Simulation summary

[PBE] Pb2SeTe (space group R-3m): lattice constant a = 4.519 angstrom, cell length c = 22.15 angstrom, D_calc = 7.899 g/cm^3, mean nearest-neighbour distance = 3.163 angstrom
[PBEsol] FePt (iron platinum) (space group R3̄m), ferromagnetic: lattice constant a = 2.690 angstrom, cell length c = 12.95 angstrom, D_calc = 15.40 g/cm^3, mean nearest-neighbour distance = 2.659 angstrom [observed: FePt (P4/mmm): density 15.5 g/cm³ (equiatomic permanent-magnet alloy)]